Simulation summary

## CsRbPbZn2S4 (Cm)
RS-DDH results
calculated band gap: 2.73 eV

## RbK2Cl3 (P-3m1)
r2SCANh results
calculated band gap: 6.32 eV

## BaMgZnGa2 (F222)
HISS results
calculated band gap: 0.00 eV

## KIrSe2 (P-3m1)
AM05 results
calculated band gap: 0.95 eV

## Ta2AgGa5 (P4/mmm)
BEEF-vdW results
calculated band gap: 0.00 eV

## Se4O9 (R-3)
PBE0 results
calculated band gap: 3.50 eV

## CsNaS (P6_3/mmc)
DFT-r2SCAN results
calculated band gap: 2.63 eV

## Na2Pd3O4 (Immm), uniaxial strain ε = -1% along [001]
optB88-vdW results
calculated band gap: 0.32 eV

## Ge2SSe3 (C2)
DFT-PBEsol results
calculated band gap: 1.46 eV

## PtSiS (Pca2_1)
r2SCAN0 results
calculated band gap: 2.65 eV

## ZrNb3C3 (R3m)
HSE03 results
calculated band gap: 0.00 eV

## Mn8C3N (C2/m)
PBEsol+DMFT results
calculated band gap: 0.00 eV

## BS (P-3m1)
DD-r2SCANH results
calculated band gap: 3.35 eV
experiment: BS (rhombohedral (r-BS), R-3m): optical gap = 3.1 eV (powder, absorption onset at 400 nm, p-type, UV-vis absorption)

## SrLa2SnO6 (R3)
HSEsol+SOC results
calculated band gap: 5.15 eV

## ordered Mg0.2Cd0.8Se (R3m)
N12-SX results
calculated band gap: 1.78 eV

## RbKAuAs (Ama2), pressurized to 3 GPa
DFT-HSE06 results
calculated band gap: 1.61 eV

## NiPtSb2 (P-3m1)
HSEsol results
calculated band gap: 0.00 eV

## K2PdSe2 (Immm)
DFT-HSE06 results
calculated band gap: 1.64 eV

## Zn3In (P6_3/mmc)
DFT-HSE06 results
calculated band gap: 0.00 eV

## ordered Sn0.5Ge0.5 (P6_3mc)
BLYP results
calculated band gap: 0.00 eV

## Sr2Mn2OS2F2 (I4/mmm)
DFT-HSE06 results
calculated band gap: 2.82 eV

## ordered Sn0.2Si0.3Ge0.5 (R3m), sheared by +0.75% between the [0001] and [1-100] axes
r2SCAN-L results
calculated band gap: 0.00 eV

## YNiO3 (R-3c), same cell size and shape as LaNiO3
PBEsol+DMFT results
calculated band gap: 0.00 eV

## Sc4Ga2N (I4/mmm)
DFT-HSE06 results
calculated band gap: 0.00 eV